Computed values

formula; space group; functional; remark; ΔH_mix relative to Pb4MgS3Se2 (I4mm) and Pb4MgTe3Se2 (I4mm) [meV per atom]
ordered Pb4MgTe2.5S0.5Se2; Amm2, no. 38; WC; doubtful: it includes the strain energy of another functional's geometry; 19.50
Pb4MgTe2SSe2; I4mm, no. 107; WC; doubtful: it includes the strain energy of another functional's geometry; 34.47